According to PBE0-D3(BJ), the gas-phase reaction WOCl4 → WCl4 + O (remark: not checked against measurements) has an enthalpy change for the reaction at 298 K of 569.1 kJ mol⁻¹ and a molar reaction entropy at 298 K, 1 bar of 157 J/(mol K).
At the LDA on r2SCAN geometries level, the (111) coherent twin boundary in aluminum arsenide (AlAs) (F-43m) (a rotation twin) (remark: not checked against measurements) shows a fault energy per unit area of 7.6 mJ/m².